DFT results

fcc copper(001), 8.9 Å film
functional: PBEsol
surface energy: 1.84 J/m²
lab value: Cu (Fm-3m): mean surface energy = 1.78 J/m²

Al5Ga(100) (space group No. 12), 12.0 Å film
functional: PBE
remark: doubtful: it includes the strain energy of another functional's geometry
surface energy: 0.95 J/m²

AlAg(11-20) (space group No. 166), 8.7 Å film
functional: PBE
remark: doubtful: it includes the strain energy of another functional's geometry
surface energy: 0.80 J/m²

ordered Sn0.5Si0.5O2(100) (space group No. 113), 6.8 Å film
functional: PBEsol+D3(BJ)
remark: doubtful: it includes the strain energy of another functional's geometry
surface energy: 1.55 J/m²

hcp Ni (space group P63/mmc), (10-10) surface, 4.2 Å film
functional: MEAM (force field)
surface energy: 1.65 J/m²
lab value: Ni (Fm-3m): mean surface energy = 2.28 J/m² (crystal-vapor)

Zn2CdMgO4(010) (space group No. 38), 8.0 Å film
functional: PET-MAD-S 1.6 (machine-learned potential)
surface energy: 2.30 J/m²

SnGeSeTe(010) (space group No. 8), 4.2 Å film
functional: PET-OMat-S (machine-learned potential)
surface energy: 0.15 J/m²

ZnCd2S2Se(100) (space group No. 44), 8.1 Å film
functional: Stillinger-Weber (force field)
surface energy: 0.93 J/m²